Computed values

- Ba3Sn2P4 in P21/c: r²SCAN+rVV10 nearest neighbours (Sn–P) 2.49 Å, nearest neighbours (Ba–P) 3.18 Å
- Ti3PdAl4 in P4/mmm, tetragonal: r2SCAN nearest neighbours (Pd–Al) 2.64 Å, nearest neighbours (Ti–Al) 2.80 Å
- HfMnRh2 in P4/mmm, tetragonal: r2SCAN nearest neighbours (Mn–Rh) 2.73 Å, nearest neighbours (Hf–Rh) 2.75 Å
- Sc2CoAgGa4 in Amm2, orthorhombic: r2SCAN nearest neighbours (Co–Ga) 2.45 Å, nearest neighbours (Ga–Ga) 2.47 Å, nearest neighbours (Ag–Ga) 2.58 Å, nearest neighbours (Sc–Co) 2.70 Å, nearest neighbours (Sc–Ag) 2.80 Å